an isolated slab with 8 metal-atom layers built from bulk P42/nmc ZrO2 in the (112) orientation (3.6 × 3.6 × 5.2 Å cell setting, -3% equibiaxial strain, adsorbate-free) was studied in one-shot HSE06 on r²SCAN+rVV10 orbitals and geometries (remark: not checked against measurements; it may have no barrier to the lower form; only metastable), where its surface energy (mean of both faces, relative to the equally strained crystal) equals 1.5 J m⁻² and its E − E_bulk(monoclinic P21/c, unstrained) equals 559.9 meV per cation.